Simulation summary

1. AlSb (F$\bar{4}$3m), lanthanum incorporated on the aluminum sublattice: DD-RSH-CAM shortest La–Sb separation, defect charge 0 2.98 angstrom, off-centre displacement of the La atom at charge 0 1.48 angstrom